- α-quartz SiO₂(0001) with 9.7 geminal silanols per nm², then OH replaced by Cl at 9.7 per nm², recoil ejection of OSiCl3 from the surface, 21.11 eV center-of-mass recoil of OSiCl₃ along the outward normal, with its O atom 2.95 Å below the highest atom and 1 O-Si bond to the substrate, cell area 1.44 nm², T = 0 K, one trajectory: r2SCAN molecular dynamics maximum slab-atom displacement d_max as the OSiCl₃ clears the surface 1.34 Å
- TiN(100), initially bare, with N swapped for 2 O at 8.4 nm⁻², recoil ejection of TiO from the surface, whole TiO group kicked away from the surface along its normal, ligands shared with neighbours included, 3 Ti-O and 1 O-Ti surface bonds, Ti 0.61 Å below the topmost atom, 0.71 nm² slab cell at 0 K, single trajectory, 13.89 eV recoil: r2SCAN molecular dynamics maximum slab-atom displacement d_max as the TiO clears the surface 1.59 Å
- Si0.5Ge0.5(100)-(2×1), with one H on each dimer atom, recoil ejection of GeH from the surface, kick 50° from the outward normal at a random open azimuth to the group GeH as a whole, which has 2 Ge-Ge and 1 Ge-Si bonds to the surface and whose Ge lies 1.45 Å below the highest atom, 1.22 nm² cell at 0 K, one trajectory after a recoil of 9.039 eV: r2SCAN molecular dynamics maximum slab-atom displacement d_max as the GeH clears the surface 1.24 Å